Simulation summary

Within HSE06, monoclinic Na$_{2}$CdSiSe$_{2}$S$_{2}$ in C2, monoclinic is found to have an energy of mixing from Na2CdSiSe4 and Na2CdSiS4 in the I-42m structure of 0.695 meV/atom.